formula; symmetry; case; theory; remark; result
α-Ga2O3 (R-3c) with Mo on 6.25% of the Ga sites (2.6×10²¹ cm⁻³); -; periodic array of neutral dopants, at the undoped r2SCAN lattice, no spin-orbit coupling; HSE06 on r2SCAN geometries; not checked against measurements; "calculated mean energy of the majority-spin Mo d level in the gap (above the valence band edge) 2.78 eV; calculated bottom of the majority-spin Mo d level in the gap (above the valence band edge) 2.72 eV; calculated top of the majority-spin Mo d level in the gap (above the valence band edge) 2.91 eV; filling of the majority-spin Mo d level in the gap 100 %; share on Mo of the majority-spin Mo d level in the gap 78 %"
Ni₂Al₃; P3̄m1; Ag diffusion by exchange with a vacancy, occupying the Al lattice site, associated with a missing Al atom; r2SCAN; in the lowest pair an atom of Ni has filled the Al vacancy and left its own site empty; "Bader charge of Ag (in the lowest state) -0.45 e; magnetic moment of Ag (in the lowest state) 0 μB; relaxation volume (in the lowest state) -4.9 Å³; shortest Ag-Ni distance (in the lowest state) 2.64 Å; shortest Ag-Al distance (in the lowest state) 2.70 Å"
the aqueous cleavage of the Ge-Si bond of Ge(OH)2-Si on an edge of a ten-atom cage cut from silicon and capped with H, as on a (100) face, with Si elsewhere (a cluster model of SiGe) by OH⁻; -; 3 further explicit waters, etchant at 1 mol/L, associative path; ωB97M-V/C-PCM//B3LYP-D4; "this method missed its lab check; ωB97M-V's barriers for Ge and SiGe are far above those from measured etch rates"; "Gibbs energy barrier at 25 °C (largest rise from the reactants or any minimum reached first) 60.5 kJ/mol; log10 of the Eyring rate per bond in s⁻¹ (25 °C, 1 mol/L of etchant) 2.2"
the reaction SiCl4* → SiCl3* + Cl* on Si-terminated Mo3Si(110) precovered with 3.0 CO per nm²; -; 1.35 nm² cell; harmonic transition-state theory on r2SCAN+rVV10//rev-vdW-DF2; "the same calculation in rev-vdW-DF2 missed its lab check on clean surfaces' barriers; any barrier to entering the layer is left out; DFT didn't follow the whole path; may be too fast, as any rise to the separated fragments isn't counted"; log10 of the reaction probability per collision from the gas (300 °C, if the layer doesn't block it) -3.4
Ru solute at the fcc Ir Σ3 (112)[11̄0] STGB; -; occupying Ir lattice sites, 5.52 solutes per nm²; PBEsol+SOC + Landauer transport; "the same calculation in r2SCAN missed its lab check on pure metals' clean boundaries; the solute hardly binds there; the solute's site lies off the boundary plane; may not be converged"; "specific resistance added to the clean boundary's 0.053 fΩ m²; specific resistance 0.655 fΩ m²; mean electron reflection probability 55.5 %; Landauer conductance per area 0.8474 ×10¹⁵ S/m²"
6-cation-layer CeO₂(100) slab (fluorite, Fm-3m) in vacuum; -; with 1 × (3 O → 2 N) substitution on each surface per 29 Å² cell; r2SCAN+rVV10; not checked against measurements; "mean bond length of N bound to 4 cations (inside the film) 2.24 Å; mean Bader charge of N bound to 4 cations (inside the film) -1.32 e"
alpha-quartz SiO₂; P3₂21; substitutional Ge impurity at the Si site neighboring an O-site vacancy (GeSi–VO), lowest-energy structure taken separately for each charge; HSE06; not checked against measurements; "change in formation energy at a hydrostatic volume change of -1.5% (charge 0) -26 meV; change in formation energy at a hydrostatic volume change of +1.5% (charge 0) 28 meV; change in formation energy at -2% biaxial strain in the (001) plane (charge 0) -65 meV; change in formation energy at +2% biaxial strain in the (001) plane (charge 0) 72 meV; change in formation energy at -1% strain under uniaxial stress along [100] in the most favourable orientation (charge 0) -38 meV; change in formation energy at +1% strain under uniaxial stress along [100] in the most favourable orientation (charge 0) 0 meV"
bare ZrN(100) surface; -; ordered monolayer of the thiol C10H5F17S (R-SH → RS* + ½ H2, R = 1H,1H,2H,2H-perfluorodecyl); r2SCAN+rVV10 on rev-vdW-DF2 geometries; this kind of calculation missed its lab check; packing density with the lowest energy per molecule (out of 2.73, 3.18 and 3.82) 2.73 molecules/nm²